According to B2GP-PLYP-D3(BJ)//ωB97X-D3(BJ), gaseous TeH(hmds) (name: (bis(trimethylsilyl)amido)hydridotellurium) (remark: not checked against measurements) has an ionization energy without geometry relaxation of 7.95 eV, a first adiabatic ionization energy of 7.17 eV, an EA_adiab of 0.96 eV and a first VDE of the corresponding monoanion of 2.27 eV.
At the PBEsol ΔSCF on r2SCAN+rVV10 geometries level, a surface Ge atom (bonded to 2 Si and Ge, and to C of the adsorbate; 0.5 Å below the adsorbate-free surface's top heavy atom) beside intact adsorbed acetylacetone (enol) on clean Si$_{0.5}$Ge$_{0.5}$(100)-p(2×2) with buckled dimers (coverage 0.82 per nm²) (remark: one random arrangement of the alloy; a 3p hole stands in for the 3d one) shows a Ge 3d5/2 binding energy (referenced to the vacuum level of the adsorbate-free surface, calibrated to one measured line) of 33.89 eV and a Ge 3d5/2 core-level shift with respect to the substrate line of -0.04 eV.
At the r2SCAN+rVV10 level, rock-salt GaN co-doped with 4.17 at.% Li and 4.17 at.% Ta (cation basis) (stress-free, one quasi-random Ga44Li2Ta2N48 cell) shows an effective coordination number of nitrogen of 5.9 and a mean bond length at N sites of 2.106 Å.
According to RPBE on r2SCAN+rVV10 geometries, a shorted capacitor of wurtzite Al$_{0.67}$Sc$_{0.33}$N (0001) on Pt(111) and under Au(111) (8 cation planes thick, ordered alloy with zigzag chains of the rarer cation, fcc Pt and fcc Au strained to fit the film, abrupt single-domain model, polarized away from the top interface) (remark: not checked against measurements) has an out-of-plane electric field in the film (negative when opposite to the polarization) of -0.9 MV/cm.
At the r2SCAN level, interstitial P (P$_{i}$) diffusion in WSi$_2$ [I4/mmm] (on the way P takes a site of Si and pushes that atom out, at the highest saddle for diffusion along [001], P next to 2 Si and 2 W) (remark: rough, from a coarse k-mesh) shows an Ω$_{rel}$ of 24.9 Å^3.
According to HSE06, V_Ga near the interface of pseudomorphic Al$_{0.5}$Ga$_{0.5}$N on GaN(0001) (1.6 Å into the GaN from interface 2, the N face, (000-1), of GaN against Al0.5Ga0.5N, at a site bonded to 4 N) (remark: one site in one model; the defect moves or rebonds away from this site) has an integrated spin density in charge state +2 of 1 μ_B, a shortest N–N internuclear distance across the vacancy with defect charge q = +2 of 1.43 Å and a largest atomic Hirshfeld spin population, on N, charge state +2 of 0.59 μ_B.
According to harmonic transition-state theory on r2SCAN+rVV10//rev-vdW-DF2, the reaction SiH2I2* → SiHI2* + H* on Si-terminated MnP-type RhSi(011) (axes b < a < c) precovered with 4.4 CH2CHCH2 per nm² (1.58 nm² cell) (remark: the same calculation in rev-vdW-DF2 missed its lab check on clean surfaces' barriers; the barrier may be too low, as DFT didn't follow the whole path) has a log10 k$_{fwd}$ (s⁻¹) at 200 °C of 1.0, a log10 k$_{fwd}$ (s⁻¹) at 300 °C of 3.1, a log10 k$_{fwd}$ (s⁻¹) at 400 °C of 4.5 and a log10 of the reactive sticking coefficient at 300 °C, neglecting site blocking by the layer of -9.7.
According to HSE06, C on O's site next to Nb on Zr's site in monoclinic ZrO2 [P21/c] (charge -2, spin 1/2, on the O site with 4 Zr at a mean 2.21 Å, about C1 symmetry, nucleus: Nb with 1 C at 2.02 Å and 6 O at 2.10 to 2.33 Å, part of the defect and with the most spin) (remark: transition-metal guests' couplings missed their lab check; much of the isotropic part may be the PAW potential's error; the PAW potential put a test molecule's isotropic part far off; the orbital term is left out, and may be large) has a ⁹³Nb HFC principal value (smallest in magnitude) of -182 MHz, a principal component of A(⁹³Nb) with the second-largest absolute value of -196 MHz, a largest-magnitude ⁹³Nb A-tensor eigenvalue of -465 MHz and a core spin-polarization correction to the Fermi-contact hyperfine parameter a$_{iso}$ of ⁹³Nb of -45.0 MHz.